ωB97M-V/C-PCM//B3LYP-D4 run on Si–O bond cleavage in Si(CH₃)₃-OSi(OH)₃ (silylated oxide or low-k film cluster model) by HF₂⁻ in aqueous solution, associative attack at 1 molar etchant, with 3 more water molecules included explicitly (remark: this method missed its lab check) finished: Gibbs energy of the reactant complex relative to the separated reactants (25 °C) = 12.5 kJ/mol, Gibbs energy of the intermediate relative to the separated reactants (adduct, 25 °C) = 89.8 kJ/mol, Gibbs energy of the product complex relative to the separated reactants (25 °C) = 22.4 kJ/mol
LC-ωPBE-D3(BJ)/SMD//B3LYP-D4 run on oxidation of the Ga–P bond in Ga(OH)₂(H₂O)-PH₂ (a cluster model of GaP) by aqueous H₂O₂ in the presence of H₃O⁺, 3 extra explicit H2O, preassociated etchant at 1 mol/L, multistep oxidation (remark: this method missed its lab check; includes the metal's uptake of water; the metal may hold too few waters) finished: Gibbs energy of the reactant complex relative to the separated reactants (25 °C) = -33.5 kJ/mol, Gibbs energy of the first transition state relative to the separated reactants (P-O forms, O-O breaks and 2 H transfers, 25 °C) = 95.0 kJ/mol, Gibbs energy of the first intermediate relative to the separated reactants (with the bond whole and no new group other than water on the metal after the oxidant has split, 25 °C) = -368.6 kJ/mol, Gibbs energy of the second transition state relative to the separated reactants (H transfer, 25 °C) = -365.9 kJ/mol, Gibbs energy of the second intermediate relative to the separated reactants (with the bond whole and no new group other than water on the metal after the oxidant has split, 25 °C) = -374.0 kJ/mol, Gibbs energy of the third transition state relative to the separated reactants (Ga-O forms, 25 °C) = -359.1 kJ/mol